Computed values

DFT (PBEsol) run on Mg3CdH8 in No. 65 finished: mean electron effective mass = 0.38 m_e
DFT-LDA run on Ti2VMoN2 in Imm2, (100) surface, 8.0 Å film (remark: doubtful: it includes the strain energy of another functional's geometry) finished: surface energy = 2.36 J/m2
hybrid DFT (HSE06) run on CdMnCl4 in No. 12, two-dimensional (2D) nanosheet, N = 2 layers finished: calculated band gap = 4.48 eV
DFT-LDA run on Ni, (311)-oriented surface, d_slab = 5.2 Å finished: work function = 5.04 eV; vs measured: Ni (Fm-3m): work function = 5.15 eV (clean metal electrode)